Simulation summary

According to DFT (PBEsol), Bi substituting for Sn in BaSn3O4 (P-62c) (1 in 12) (remark: doubtful: the moment doesn't fit the electron count, so bands are partly filled on this k-mesh) has a net spin magnetisation per cell of 0.571 μ_B and a maximum atom-resolved spin moment of 0.052 μ_B. According to hybrid DFT (HSE06), Si replacing O (6-fold site) in A-type La<sub>2</sub>O<sub>3</sub> (substituted fraction x = 1/18) has a net spin magnetisation per cell of 2 μ_B and a maximum atom-resolved spin moment of 0.490 μ_B. According to DFT (r2SCAN), a neutral O-site vacancy (1-fold site) in a sheet of CoTeMoO<sub>6</sub> (36-atom simulation cell) (remark: not the ground state) has a net spin magnetisation per cell of 12 μ_B and a maximum atom-resolved spin moment of 2.638 μ_B. At the DFT (PBEsol) level, neutral Ca on the Co site in Ca<sub>3</sub>CoRhO<sub>6</sub> (#167) (44-atom simulation cell) shows a net spin magnetisation per cell of 12.67 μ_B and a maximum atom-resolved spin moment of 2.718 μ_B. At the vdW-DF level, Pb substituting for Bi in SrBi2O4 (R-3m) (1 in 8) shows a net spin magnetisation per cell of 0.997 μ_B and a maximum atom-resolved spin moment of 0.219 μ_B. At the DFT (PBEsol) level, a neutral Cl-site vacancy in ilmenite-type NaMnCl<sub>3</sub> (30-atom simulation cell) shows a net spin magnetisation per cell of 29 μ_B and a maximum atom-resolved spin moment of 4.211 μ_B. At the DFT (r2SCAN) level, C replacing N in alpha-Li<sub>3</sub>N (substituted fraction x = 1/8) shows a net spin magnetisation per cell of 1 μ_B and a maximum atom-resolved spin moment of 0.387 μ_B. According to TASK, P replacing O in H<sub>4</sub>CdCN<sub>2</sub>OCl<sub>2</sub> (#2) (substituted fraction x = 1/4) has a net spin magnetisation per cell of 1.004 μ_B and a maximum atom-resolved spin moment of 0.407 μ_B. At the r²SCAN+rVV10 level, Mn replacing Ru in La<sub>5</sub>Ru<sub>3</sub>Al<sub>2</sub> (#199) (substituted fraction x = 1/12) (remark: doubtful: the moment doesn't fit the electron count, so bands are partly filled on this k-mesh) shows a net spin magnetisation per cell of 1.217 μ_B and a maximum atom-resolved spin moment of 3.719 μ_B. At the PBEsol+SOC level, Nd replacing La in rhombohedral LaGaO<sub>3</sub> (#167) (doped with 12.5% neodymium) shows a net spin magnetisation per cell of 2.946 μ_B, a maximum atom-resolved spin moment of 2.791 μ_B and a maximum absolute site-resolved orbital moment m<sub>orb</sub> of 3.098 μ_B. At the hybrid DFT (HSE06) level, a neutral K-site vacancy in ordered Rb<sub>1.5</sub>K<sub>0.5</sub>AuSb (#6) (32-atom simulation cell) (remark: doubtful) shows a net spin magnetisation per cell of 1 μ_B. According to DD-r²SCANH, Cu replacing Mg (5-fold site) in Mg<sub>3</sub>BN<sub>3</sub> (#123) (substituted fraction x = 1/24) (remark: doubtful) has a net spin magnetisation per cell of 1 μ_B. At the hybrid DFT (HSE06) level, Ir replacing Ga (site 1 of 2) in GaSe (#187) (substituted fraction x = 1/16) (remark: doubtful) shows a net spin magnetisation per cell of 0.500 μ_B and a maximum atom-resolved spin moment of 0.274 μ_B. According to hybrid DFT (HSE06), S replacing O in CaAcOsO<sub>6</sub> (#149) (substituted fraction x = 1/18) has a net spin magnetisation per cell of 3 μ_B and a maximum atom-resolved spin moment of 0.942 μ_B. At the rev-vdW-DF2 level, As substituting for Se in Hf2PtS5Se (P3m1) (1 in 4) (remark: doubtful) shows a net spin magnetisation per cell of 0.416 μ_B and a maximum atom-resolved spin moment of 0.071 μ_B. At the DFT-LDA level, Pb replacing Cu in BeCu<sub>2</sub>SiS<sub>4</sub> (#121) (substituted fraction x = 1/10) (remark: doubtful) shows a net spin magnetisation per cell of 0.011 μ_B and a maximum atom-resolved spin moment of 0.001 μ_B. At the r²SCAN+rVV10 level, Ti replacing Sc (4-fold site) in Sc<sub>2</sub>I<sub>3</sub> (#12) (doped with 25% titanium) shows a net spin magnetisation per cell of 1 μ_B and a maximum atom-resolved spin moment of 0.889 μ_B. According to DFT (r2SCAN), Ge replacing Sb in RbSbF<sub>3</sub>Br (#2) (substituted fraction x = 1/6) has a net spin magnetisation per cell of 1 μ_B. According to DFT-LDA, neutral interstitial K in K<sub>2</sub>InBiCl<sub>6</sub> (#146) (30-atom simulation cell) has a net spin magnetisation per cell of 1 μ_B and a maximum atom-resolved spin moment of 0.273 μ_B. At the DFT (r2SCAN) level, Al substituting for Zn in Zn2MnPN4 (Fmm2) (1 in 8) (remark: doubtful) shows a net spin magnetisation per cell of 0.007 μ_B and a maximum atom-resolved spin moment of 3.669 μ_B. At the hybrid DFT (HSE06) level, W substituting for Ti (site 2 of 2) in Ti3CrN4 (Pmmm) (1 in 12) (remark: doubtful) shows a net spin magnetisation per cell of 10.04 μ_B. At the DFT (PBEsol) level, Ag replacing Ca (next to 5 Br and 1 Cl) in ordered CaBr<sub>1.5</sub>Cl<sub>0.5</sub> (#6) (substituted fraction x = 1/8) shows a net spin magnetisation per cell of 1 μ_B and a maximum atom-resolved spin moment of 0.304 μ_B. At the r²SCAN+rVV10 level, S replacing O (site 2 of 4) in Ba<sub>2</sub>MnO<sub>3</sub> (#15) (substituted fraction x = 1/12) (remark: not the ground state) shows a net spin magnetisation per cell of 20 μ_B and a maximum atom-resolved spin moment of 4.029 μ_B. At the r²SCAN+rVV10 level, Ti replacing Sc (site 1 of 2) in Sc<sub>2</sub>Se<sub>3</sub> (#15) (substituted fraction x = 1/12) shows a net spin magnetisation per cell of 1 μ_B and a maximum atom-resolved spin moment of 0.827 μ_B. At the PBEsol+SOC level, a neutral Ga-site vacancy in a sheet of RhGaSe<sub>3</sub> (20-atom simulation cell) shows a net spin magnetisation per cell of 0.966 μ_B, a maximum atom-resolved spin moment of 0.233 μ_B and a maximum absolute site-resolved orbital moment m<sub>orb</sub> of 0.016 μ_B. At the r²SCAN+D3(BJ) level, neutral interstitial As in ordered GaP<sub>0.375</sub>As<sub>0.625</sub> (#3) (32-atom simulation cell) shows a net spin magnetisation per cell of 1 μ_B and a maximum atom-resolved spin moment of 0.169 μ_B. At the DFT (r2SCAN) level, Au replacing Cr in BaCrP<sub>2</sub>O<sub>7</sub> (#2) (substituted fraction x = 1/4) shows a net spin magnetisation per cell of 11 μ_B and a maximum atom-resolved spin moment of 3.344 μ_B. According to BEEF-vdW, Si replacing Ge in IrCoGe<sub>2</sub> (#225) (substituted fraction x = 1/16) has a net spin magnetisation per cell of 12.6 μ_B and a maximum atom-resolved spin moment of 1.231 μ_B. At the SCAN+rVV10 level, Rh replacing Mg in NiAs-type MgTe (#194) (substituted fraction x = 1/18) shows a net spin magnetisation per cell of 1 μ_B and a maximum atom-resolved spin moment of 0.769 μ_B. At the DFT (r2SCAN) level, La replacing Sr (10-fold site) in Sr<sub>3</sub>SiO<sub>5</sub> (#140) (substituted fraction x = 1/12) (remark: doubtful) shows a net spin magnetisation per cell of 0.904 μ_B. At the DFT (PBEsol) level, a neutral As vacancy (site 3 of 3) in Al7P3As3Sb (Imm2) (28-atom cell) (remark: doubtful) shows a net spin magnetisation per cell of 0.085 μ_B and a maximum atom-resolved spin moment of 0.009 μ_B. At the DFT (PBEsol) level, a neutral interstitial Li atom in double perovskite Ba<sub>2</sub>MoNiO<sub>6</sub> (#225) (40-atom simulation cell) (remark: not the ground state) shows a net spin magnetisation per cell of 7 μ_B and a maximum atom-resolved spin moment of 1.452 μ_B.